At the r2SCAN level, hexagonal Ir2ZnB (P63/mmc) shows an absorption cross section per unit volume of a small sphere in water from 400 to 700 nm of 19 μm²/μm³ and an absorption cross section per unit volume of a small sphere in water from 700 to 1350 nm of 6.2 μm²/μm³.

At the r2SCAN level, monoclinic Sc4AsTe2Se (P2/m) shows an absorption cross section per unit volume of a small sphere in water from 400 to 700 nm of 15 μm²/μm³ and an absorption cross section per unit volume of a small sphere in water from 700 to 1350 nm of 13 μm²/μm³.

According to r2SCAN, orthorhombic BaCaAuSi3 (Fmmm) has an absorption cross section per unit volume of a small sphere in water from 400 to 700 nm of 10 μm²/μm³ and an absorption cross section per unit volume of a small sphere in water from 700 to 1350 nm of 5.6 μm²/μm³.

According to r2SCAN, hexagonal La2Pd2GeSb (P-6m2) has an absorption cross section per unit volume of a small sphere in water from 400 to 700 nm of 19 μm²/μm³ and an absorption cross section per unit volume of a small sphere in water from 700 to 1350 nm of 6.1 μm²/μm³.

According to r2SCAN, orthorhombic Ti3Nb (Pmmn) has an absorption cross section per unit volume of a small sphere in water from 400 to 700 nm of 11 μm²/μm³ and an absorption cross section per unit volume of a small sphere in water from 700 to 1350 nm of 4.4 μm²/μm³.

At the r2SCAN level, orthorhombic SrCa2Al2Ge2 (Immm) shows an absorption cross section per unit volume of a small sphere in water from 400 to 700 nm of 12 μm²/μm³ and an absorption cross section per unit volume of a small sphere in water from 700 to 1350 nm of 4.6 μm²/μm³.

According to r2SCAN, V4C2P (Cmcm) has an absorption cross section per unit volume of a small sphere in water from 400 to 700 nm of 15 μm²/μm³ and an absorption cross section per unit volume of a small sphere in water from 700 to 1350 nm of 3.8 μm²/μm³.

According to r2SCAN, orthorhombic Sr3In2Ga9 (Immm) has an absorption cross section per unit volume of a small sphere in water from 400 to 700 nm of 11 μm²/μm³ and an absorption cross section per unit volume of a small sphere in water from 700 to 1350 nm of 4.9 μm²/μm³.

According to r2SCAN, LaZnGa4 (Cmcm) has an absorption cross section per unit volume of a small sphere in water from 400 to 700 nm of 11 μm²/μm³ and an absorption cross section per unit volume of a small sphere in water from 700 to 1350 nm of 2.8 μm²/μm³.

At the r2SCAN level, orthorhombic LaMgZn (Pmma) shows an absorption cross section per unit volume of a small sphere in water from 400 to 700 nm of 21 μm²/μm³ and an absorption cross section per unit volume of a small sphere in water from 700 to 1350 nm of 4.2 μm²/μm³.

At the r2SCAN level, TiRhPdIn (I-4m2) shows an absorption cross section per unit volume of a small sphere in water from 400 to 700 nm of 9.9 μm²/μm³ and an absorption cross section per unit volume of a small sphere in water from 700 to 1350 nm of 4.2 μm²/μm³.

At the r2SCAN level, tetragonal CoPd2Pt (P4/mmm) shows an absorption cross section per unit volume of a small sphere in water from 400 to 700 nm of 13 μm²/μm³ and an absorption cross section per unit volume of a small sphere in water from 700 to 1350 nm of 2.8 μm²/μm³.

According to r2SCAN, orthorhombic Y6GaAl2 (Immm) has an absorption cross section per unit volume of a small sphere in water from 400 to 700 nm of 22 μm²/μm³ and an absorption cross section per unit volume of a small sphere in water from 700 to 1350 nm of 5.7 μm²/μm³.

At the r2SCAN level, tetragonal La5Ru2Pt (I4/mcm) shows an absorption cross section per unit volume of a small sphere in water from 400 to 700 nm of 14 μm²/μm³ and an absorption cross section per unit volume of a small sphere in water from 700 to 1350 nm of 4.2 μm²/μm³.

At the r2SCAN level, tetragonal Li2Mg2RhPdZn2 (P-4m2) shows an absorption cross section per unit volume of a small sphere in water from 400 to 700 nm of 27 μm²/μm³ and an absorption cross section per unit volume of a small sphere in water from 700 to 1350 nm of 3.1 μm²/μm³.

According to r2SCAN, tetragonal BaAl2Ge2 (I4/mmm) has an absorption cross section per unit volume of a small sphere in water from 400 to 700 nm of 14 μm²/μm³ and an absorption cross section per unit volume of a small sphere in water from 700 to 1350 nm of 4.6 μm²/μm³.

At the r2SCAN level, tetragonal ZnGa5Al (P4/mmm) shows an absorption cross section per unit volume of a small sphere in water from 400 to 700 nm of 3.0 μm²/μm³ and an absorption cross section per unit volume of a small sphere in water from 700 to 1350 nm of 1.3 μm²/μm³.

At the r2SCAN level, rhombohedral Pt3B2 (R-3c) shows an absorption cross section per unit volume of a small sphere in water from 400 to 700 nm of 11 μm²/μm³ and an absorption cross section per unit volume of a small sphere in water from 700 to 1350 nm of 5.8 μm²/μm³.

According to r2SCAN, tetragonal Mg2Ir2Al (P4/mbm) has an absorption cross section per unit volume of a small sphere in water from 400 to 700 nm of 16 μm²/μm³ and an absorption cross section per unit volume of a small sphere in water from 700 to 1350 nm of 4.2 μm²/μm³.

According to r2SCAN, rhombohedral Ba2Au6AlBi (R-3m) has an absorption cross section per unit volume of a small sphere in water from 400 to 700 nm of 21 μm²/μm³ and an absorption cross section per unit volume of a small sphere in water from 700 to 1350 nm of 5.5 μm²/μm³.

At the r2SCAN level, tetragonal Na4HgTl3 (P-4m2) shows an absorption cross section per unit volume of a small sphere in water from 400 to 700 nm of 15 μm²/μm³ and an absorption cross section per unit volume of a small sphere in water from 700 to 1350 nm of 4.1 μm²/μm³.

At the r2SCAN level, monoclinic CaY2ZrAs4 (P2/m) shows an absorption cross section per unit volume of a small sphere in water from 400 to 700 nm of 14 μm²/μm³ and an absorption cross section per unit volume of a small sphere in water from 700 to 1350 nm of 4.8 μm²/μm³.

At the r2SCAN level, trigonal Ti3MnC2As2 (P3m1) shows an absorption cross section per unit volume of a small sphere in water from 400 to 700 nm of 13 μm²/μm³ and an absorption cross section per unit volume of a small sphere in water from 700 to 1350 nm of 5.3 μm²/μm³.

At the r2SCAN level, monoclinic Hf2W2C3 (C2/m) shows an absorption cross section per unit volume of a small sphere in water from 400 to 700 nm of 12 μm²/μm³ and an absorption cross section per unit volume of a small sphere in water from 700 to 1350 nm of 6.2 μm²/μm³.

At the r2SCAN level, tetragonal HfNi6Al (P4/mmm) shows an absorption cross section per unit volume of a small sphere in water from 400 to 700 nm of 13 μm²/μm³ and an absorption cross section per unit volume of a small sphere in water from 700 to 1350 nm of 2.7 μm²/μm³.

According to r2SCAN, RuCuAl (Cmmm) has an absorption cross section per unit volume of a small sphere in water from 400 to 700 nm of 16 μm²/μm³ and an absorption cross section per unit volume of a small sphere in water from 700 to 1350 nm of 5.5 μm²/μm³.

At the r2SCAN level, Ba2Au2Al6Si3 (I4mm) shows an absorption cross section per unit volume of a small sphere in water from 400 to 700 nm of 12 μm²/μm³ and an absorption cross section per unit volume of a small sphere in water from 700 to 1350 nm of 5.3 μm²/μm³.

According to r2SCAN, cubic Nb6GeSb (Pm-3) has an absorption cross section per unit volume of a small sphere in water from 400 to 700 nm of 10 μm²/μm³ and an absorption cross section per unit volume of a small sphere in water from 700 to 1350 nm of 3.7 μm²/μm³.

According to r2SCAN, Ti4Co5Al (P4/mmm) has an absorption cross section per unit volume of a small sphere in water from 400 to 700 nm of 7.9 μm²/μm³ and an absorption cross section per unit volume of a small sphere in water from 700 to 1350 nm of 5.5 μm²/μm³.

According to r2SCAN, trigonal TiTa3V8 (P3m1) has an absorption cross section per unit volume of a small sphere in water from 400 to 700 nm of 9.6 μm²/μm³ and an absorption cross section per unit volume of a small sphere in water from 700 to 1350 nm of 3.2 μm²/μm³.

At the r2SCAN level, orthorhombic Mg2Pd3Ag (Cmmm) shows an absorption cross section per unit volume of a small sphere in water from 400 to 700 nm of 23 μm²/μm³ and an absorption cross section per unit volume of a small sphere in water from 700 to 1350 nm of 5.4 μm²/μm³.

At the r2SCAN level, orthorhombic SrLaGa (Pnma) shows an absorption cross section per unit volume of a small sphere in water from 400 to 700 nm of 17 μm²/μm³ and an absorption cross section per unit volume of a small sphere in water from 700 to 1350 nm of 3.9 μm²/μm³.